Simulation summary

gaseous Co(EtCp)H, name: (ethylcyclopentadienyl)hydridocobalt / r²SCAN-D4//ωB97X-D3(BJ) (remark: not checked against measurements) / vertical ionization energy 7.82 eV / adiabatic ionisation energy to the rearranged cation 7.30 eV / electron affinity at the fixed neutral geometry 1.01 eV / electron affinity (adiabatic) 1.16 eV / vertical electron detachment energy of the anion 1.26 eV
S_Sc substitutional defect at the coincidence-site interface of Al$_{3}$Sc(111) and TiN(111), the latter N-terminated, one solute atom per 0.87 nm², with TiN strained -3.4% and -3.4% to fit a 1:4 surface-cell match at 0° rotation / RPBE (remark: not checked against measurements; an idealized interface, with no sites tried inside the TiN) / lowest segregation energy, referenced to a substitutional site in bulk Al$_{3}$Sc (negative values favour segregation) -0.85 eV
Ta$_{2}$O$_{5}$ glass, reaction Ta-O + H2O → Ta-OH + H-O of one molecule with one Ta-O bond, for one 2.06 Å Ta–O bond chosen for its low-energy transition state, attacked Ta coordinated by 5 O, leaving O by 2 Ta, Ta–O–Ta angle 139° / rev-vdW-DF2 on r²SCAN+rVV10 geometries (remark: not checked against measurements; a learned potential made the glass; other bonds change too; the search is unsure in glasses with a metal) / energy of the pre-reaction complex relative to the gas-phase molecule and the bare glass -0.64 eV
clean Au(111), etch step HBr(g) → Br (on 3 Au) + H (on 1 Au) (HBr breaking its H-Br bond), A = 1.16 nm² per surface cell / r²SCAN+rVV10 / interatomic Br-H distance in the activated complex (bond cleaved by the reaction) 1.92 angstrom / lower bound on the magnitude of the transition-state imaginary frequency 235 cm^-1
a-HfO$_{2}$ slab with 6.7 surface OH per nm², reaction O-H* + Ru(tmm)(CO)3 → O-Ru(CO)3(tmm·H)* (Ru(tmm)(CO)3 = tricarbonyl(trimethylenemethane)ruthenium) at a full inhibitor layer of 3-hexyne (bound by hexyne + H* → C6H11*; 2.5 per nm²), slab cell with a surface area of 1.19 nm² / r²SCAN+rVV10 (remark: not checked against measurements; one patch of a glass that a learned potential made) / transition-state energy referenced to the reactants at infinite separation 2.03 eV / ΔE‡ (from the adsorbed state) 2.65 eV / shift of the transition-state energy by the inhibitor, inhibited less uninhibited surface, each at its best site 1.74 eV / energy change of reaction from isolated reactants to adsorbed products 0.74 eV
interstitial O$_{2}$ molecule in a-InGaZnO of composition In:Ga:Zn = 2:1:2, charge -2, as a peroxide ion, with O bonded to Zn at 2.07 Å, Zn at 2.08 Å, In at 2.28 Å, and O bonded to Zn at 2.15 Å, In at 2.24 Å / r2SCAN (remark: a learned potential made the glass) / bond length d(O-O) 1.495 angstrom / largest harmonic vibrational wavenumber with only the defect atoms free to move 842 cm^-1 / mean q$_{Bader}$ of that O -0.70 e
oxygen interstitial in an amorphous HfO$_{2}$ capacitor stack with Ru(0001) electrodes, interface 2, 1.5 Å from the electrode's surface plane, 10.5×10¹³ /cm² / LAK (remark: one site in one model) / number of electrons transferred from the defect to the electrode (Bader) -1.04 / Bader charge of the O atom -1.26 e
an isolated pair of neutral O and Ni atoms, lowest electronic state found, relative to the separate atoms / scalar-relativistic CCSD(T) (remark: not checked against measurements) / E$_{int}$ at R = 0.9 Å 40.34 eV / E$_{int}$ at R = 1 Å 21.93 eV / E$_{int}$ at R = 1.1 Å 10.47 eV / E$_{int}$ at R = 1.2 Å 3.550 eV / E$_{int}$ at R = 1.3 Å -0.442 eV / E$_{int}$ at R = 1.4 Å -2.579 eV
La,Ce-codoped polar orthorhombic (Pca2_1) HfO$_{2}$ with La on 6.25% and Ce on 3.12% of the cation sites and compensating vacancies on 1.56% of the O sites, zero stress, one Hf$_{29}$La$_{2}$CeO$_{63}$ special quasirandom structure (SQS) / r2SCAN (remark: not checked against measurements) / calculated band gap (counting any defect levels) 2.31 eV
rock salt AlN with Zn on 12.5% of the cation sites and Hf on 12.5% of the cation sites, stress-free, one quasi-random Al36Zn6Hf6N48 cell / HSE06 on r²SCAN+rVV10 geometries (remark: this method missed its lab check) / calculated band gap (counting any defect levels) 2.93 eV
pair of neutral Sc and Sn atoms in vacuum, lowest of the calculated electronic states / scalar-relativistic r²SCAN / energy of the second-lowest electron configuration found relative to the lowest at r = 0.25 Å 0.53 eV / energy of the second-lowest electron configuration found relative to the lowest at r = 0.3 Å 0.54 eV / energy of the second-lowest electron configuration found relative to the lowest at r = 0.4 Å 0.52 eV / energy of the second-lowest electron configuration found relative to the lowest at r = 0.45 Å 0.09 eV / energy of the second-lowest electron configuration found relative to the lowest at r = 0.5 Å 0.09 eV / energy of the second-lowest electron configuration found relative to the lowest at r = 0.6 Å 0.21 eV
H-terminated Si(100)-(2×1) (one H per dimer atom), Cl atom (in Cl3In; bonded to In, and to Si of the surface) of reacted InCl3 (inserted into a surface Si-Si bond), adsorbed at a surface density of 0.85 × 10¹⁴ per cm² / r²SCAN ΔSCF on r²SCAN+rVV10 geometries (remark: its lab check passed, but had no case like this; other products may be lower) / Cl 2p3/2 XPS binding energy referred to the vacuum level of the surface before adsorption and calibrated to a single measured peak 204.41 eV
gas-phase reaction Al(CH$_{3}$)$_{3}$ + HCOOH → Al(HCOO)(CH$_{3}$)$_{2}$ + CH$_{4}$ / PBE0-D3(BJ)//ωB97X-D3(BJ) (remark: the same calculation in ωB97M-V missed its lab check on activation energies) / H(TS) − H(separated reactants) at 298 K on the singlet (S = 0) surface -84.6 kJ/mol
Cl2 adsorbed on α-quartz SiO2(0001) with 9.7 geminal silanols per nm², coverage 0.70 per nm², intact / RPBE-D3//r²SCAN+rVV10 (remark: the same calculation in r2SCAN+rVV10 missed its lab check) / E$_{ad}$ (negative values indicate attraction to the surface) -0.20 eV
Cl-doped SnO$_{2}$ (P42/mnm, 2.08% of O sites substituted, 1.1×10²¹ cm⁻³), periodically repeated neutral impurities of C$_{2v}$ symmetry, r2SCAN lattice of the pure host, spin-orbit coupling not included / HSE06 on r²SCAN geometries (remark: not checked against measurements; another form is close in energy, and other methods may prefer it) / Fermi energy E$_{F}$ above the conduction-band minimum (CBM) 1.347 eV
amorphous Al2O3 with 7.2 OH per nm², reaction O-H* + MoO2Cl2 → O-MoO2Cl* + HCl at a full inhibitor layer of methanethiol (bound by MeSH + OH* → CH3S* + H2O; 4.5 per nm²), 1.11 nm² cell, gas at 10 Pa / transition-state theory on rev-vdW-DF2//r²SCAN+rVV10 (remark: not checked against measurements; one patch of a glass that a learned potential made; the slab has a lower form; with estimated vibrations) / log₁₀ of the net reaction rate per surface site (s⁻¹) at 250 °C, side reactions ignored -5.5 / log₁₀ of the net reaction rate per surface site (s⁻¹) at 400 °C, side reactions ignored -4.3 / log₁₀ of the net reaction rate per surface site (s⁻¹) at 550 °C, side reactions ignored -3.6
interstitial carbon at the coincidence boundary between the (110) face of tetragonal MoSi$_{2}$ and the Ti-terminated TiN(111) surface, one solute atom per 0.71 nm², with TiN strained 0.9% and 0.6% to fit a 4:9 surface-cell match at 0.1° rotation / PBEsol (remark: the same calculation in r2SCAN missed its lab check; an idealized interface, with no sites tried inside the TiN; the conductor would break within itself first) / Rice-Wang embrittlement energy per solute atom, signed negative for embrittlers and positive for cohesion enhancers, solute ending up on the TiN fracture surface -0.61 eV
a shorted capacitor of polar (Pca21) Hf0.5Zr0.5O2 (111) between Ru(0001) electrodes, 6 cation planes thick, ordered alloy, hcp Ru strained to fit the film, abrupt single-domain model, polarization counted from cubic fluorite, with 1 O removed for each outermost cation at its top interface / LDA on r²SCAN+rVV10 geometries (remark: not checked against measurements; such voltages were far off in lab checks, mostly with the wrong sign) / top-minus-bottom electron barrier asymmetry at D = 0, expressed as a voltage -0.29 V
the aqueous cleavage of the Si-O bond of SiF3-OAs(OH)2 (a cluster model of arsenic-doped oxide) by HF2⁻, 3 further explicit waters, etchant at 1 mol/L, associative path / ωB97M-V/SMD//B3LYP-D4 (remark: this method missed its lab check; the change with temperature is unreliable) / free energy of activation ΔG$_{act}$ (80 °C, max. rise from reactants or any prior minimum) 42.4 kJ/mol / log10(k$_{Eyring}$/s⁻¹) per bond at 80 °C with 1 mol/L etchant 6.6
the sublimation 1/3 Cu3(C5HF6N2)3(s) → CuC5F6HN2(g) (C5HF6N2 has SMILES FC(F)(F)c1cc(C(F)(F)F)[n-]n1), molecular crystal, space group P-1, 2 formula units per primitive cell / r²SCAN-D4//rev-vdW-DF2 (remark: the same calculation in rev-vdW-DF2 missed its lab check on differences between like compounds) / static sublimation energy without vibrational contributions 324.7 kJ/mol / enthalpy of sublimation at 298 K 316.3 kJ/mol
TiN(111) with a complete O monolayer at the would-be N positions and 1/3 ML of H bound to O, surface Ti atom (bonded to 3 O, and to F of the adsorbate; 0.6 Å above the adsorbate-free surface's top heavy atom) beside adsorbed atomic F, adsorbed at a surface density of 1.08 × 10¹⁴ per cm² / r²SCAN on r²SCAN+rVV10 geometries (remark: an idealized termination; a bond of the surface opens) / Q$_{Bader}$ of Ti (ground state) 2.22 e / Bader charge on Ti in the core-hole state, including the charge of the hole 1.85 e
the fcc Ir(111) / Ti-terminated C49 TiSi2(010) junction, listed from the bottom up, matched at 12:6 surface cells, strained by up to 2.1%, each crystal's close-packed rows turned from the last one's by 14° / RPBE (remark: the same calculation in r2SCAN missed its lab check; an idealized interface) / Ir/TiSi$_{2}$ work of adhesion, Ir lower and TiSi$_{2}$ upper 3.60 J m⁻²
gas-phase dissociation Al(OAc)2⁺ → Al(OAc) + OAc⁺ (rearranged) / ωB97M-V//ωB97X-D3(BJ) (remark: not checked against measurements) / energy change on dissociation at 0 K 6.06 eV
the gas-phase dissociative ionization e⁻ + CaMe → Ca⁺ + CH3 + 2 e⁻ / B2GP-PLYP-D3(BJ)//ωB97X-D3(BJ) (remark: not checked against measurements) / thermochemical threshold at 0 K 7.39 eV